{"compound": "Al0.25Ga0.75N coherently grown on (0001)-oriented GaN", "system": "N atom (bonded to 1 Al at 1.90 Å and 3 Ga at 1.94 to 1.97 Å; 3.2 Å from the defect's centre; 1.6 Å into the Al0.25Ga0.75N from the interface at the N face (000-1) of GaN) at an N vacancy (charge +1; 1.6 Å into the Al0.25Ga0.75N from the interface at the N face (000-1) of GaN) in a stack", "method": "r2SCAN ΔSCF on HSE06 geometries", "remark": "atoms' shifts narrowly missed their lab check; one small model of the interface; the alloy is an ordered stand-in", "core-level N 1s binding-energy shift (relative to the same atom without the defect) [eV]": 0.39}
{"compound": "amorphous Al2O3 surface at a coverage of 7.2 F atoms per nm²", "system": "N atom (bonded to 2 C and Si, and to Al of the surface; N-C 1.50 Å, N-Si 1.82 Å, N-surface Al 2.10 Å) of intact adsorbed SiMe2(NMe2)2, coverage 0.90 per nm²", "method": "HSE06 ΔSCF on r2SCAN+rVV10 geometries", "remark": "not checked against measurements; one small patch, and a learned potential made the glass; the surface is metastable, as it has a lower form", "core-level N 1s binding-energy shift (relative to N bonded to 2 C and Si in gaseous SiMe2(NMe2)2) [eV]": 3.03}
{"compound": "GaN(10-10) (clean surface)", "system": "N atom (bonded to 2 C and Sn; one of 2 alike) of intact adsorbed Sn(NMe2)4, coverage 1.01 per nm²", "method": "HSE06 ΔSCF on r2SCAN+rVV10 geometries", "remark": "not checked against measurements", "core-level N 1s binding-energy shift (relative to N bonded to 2 C and Sn in gaseous Sn(NMe2)4) [eV]": -0.40}
{"compound": "SiO2/GaN(1-100) stack", "system": "N atom (bonded to 4 Ga at 1.95 to 1.97 Å; 3.2 Å from the defect's centre; 3.4 Å into the GaN from the interface) at an N vacancy (charge +1; 4.4 Å into the GaN from the interface) in a stack", "method": "r2SCAN ΔSCF on HSE06 geometries", "remark": "atoms' shifts narrowly missed their lab check; one small model of the interface", "core-level N 1s binding-energy shift (relative to the mean line inside the GaN without the defect) [eV]": 0.52}
{"compound": "(-111)-oriented monoclinic HfO2 after surface hydroxylation (2.3 × 10¹⁴ terminal and 2.3 × 10¹⁴ bridging OH groups/cm²)", "system": "N atom (in C6H19N3OTa; bonded to 2 C and Ta, and to Hf of the surface) of the adsorbed product of the step O-Ta(NMe2)4* + H2O → O-Ta(NMe2)3(OH)* + HNMe2 (earlier: Ta(NMe2)5 binds at O-H and loses NMe2 as HNMe2), coverage 0.76 per nm²", "method": "HSE06 ΔSCF on r2SCAN+rVV10 geometries", "remark": "not checked against measurements; the product may have lower forms", "core-level N 1s binding-energy shift (relative to N bonded to 2 C and Ta in gaseous Ta(NMe2)5, a mean over 5 such atoms) [eV]": 0.41}
{"compound": "clean NiSi(010) slab (Miller indices referred to the Pnma cell with b shortest)", "system": "N atom (bonded to 2 C and Si, and to Si of the surface) of intact adsorbed SiH2(NEt2)2, coverage 0.44 per nm²", "method": "RPBE ΔSCF on r2SCAN+rVV10 geometries", "remark": "not checked against measurements; the thin slab distorts; the surface is metastable, as it has a lower form", "core-level N 1s binding-energy shift (relative to N bonded to 2 C and Si in gaseous SiH2(NEt2)2, after adding the adsorbate-free surface's work function) [eV]": 0.69}
{"compound": "(101)-oriented α-cristobalite SiO2 with a single-silanol surface concentration of 4.9 × 10¹⁴ cm⁻²", "system": "N atom (in C6H16HfN2O; bonded to 2 C and Hf; N-C 1.45 Å, N-Hf 2.05 Å) of the adsorbed product of the step O-Hf(NEtMe)3* + O → O-HfO(NEtMe)2* + NEtMe (earlier: Hf(NEtMe)4 binds at O-H and loses NEtMe as HNEtMe), coverage 0.61 per nm²", "method": "r2SCAN ΔSCF on r2SCAN+rVV10 geometries", "remark": "not checked against measurements; the product may have lower forms", "core-level N 1s binding-energy shift (relative to N bonded to 2 C and Hf in gaseous Hf(NEtMe)4) [eV]": 0.79, "initial-state part of the N 1s shift (relative to N bonded to 2 C and Hf in gaseous Hf(NEtMe)4) [eV]": 1.94, "final-state (screening) part of the N 1s shift (relative to N bonded to 2 C and Hf in gaseous Hf(NEtMe)4) [eV]": -1.15}
{"compound": "bare monoclinic ZrO2(-111)", "system": "N atom (bonded to H, C and Si, and to Zr of the surface) of intact adsorbed SiH2(NHtBu)2, coverage 0.75 per nm²", "method": "PBEsol ΔSCF on r2SCAN+rVV10 geometries", "remark": "not checked against measurements", "core-level N 1s binding-energy shift (relative to N bonded to H, C and Si in gaseous SiH2(NHtBu)2) [eV]": -0.01}